DFT results

According to r2SCAN+rVV10//rev-vdW-DF2, the Mo(CO)6 adsorbate on Mo(321) (remark: the same calculation in rev-vdW-DF2 missed its lab check on binding energies; some starts fell apart, so it may be short-lived) has an adsorption free energy in the harmonic approximation at 200 °C and 10 Pa of -4.52 eV, an adsorption free energy in the harmonic approximation at 300 °C and 10 Pa of -4.19 eV and an adsorption free energy in the harmonic approximation at 400 °C and 10 Pa of -3.87 eV.